Crystal	Symmetry	System	Theory	Remark	Lowest q = 0 optical phonon frequency ν<sub>opt</sub> (minus sign if imaginary) [cm^-1]
tetragonal AgCuIn<sub>2</sub>Se<sub>4</sub>	I-4, No. 82	at 4 GPa	r2SCAN	-	26.99
WTiV2C4	Pmm2	-	PBEsol	-	61.58
orthorhombic HfZr<sub>2</sub>O	Cmmm, No. 65	on the lattice of HfTi2O	MACE-MPA-0 (machine-learned potential)	-	165.8
trigonal diiron silicide	P-3m1, No. 164	-	HSE06	doubtful: the cells may be in different spin or electronic states, so their differences needn't come from the stated change	102.0